With WC, we obtain for Zr4AlSiC2 [P-6m2] an electronic DOS in a window of about ±0.2 eV centered on the Fermi energy of 0.379 states/eV per atom.
With HSE06+D3, we obtain for monoclinic Hg1 N3 [P2<sub>1</sub>/c] (at 2 GPa) a computed minimum vertical band gap of 3.276 eV.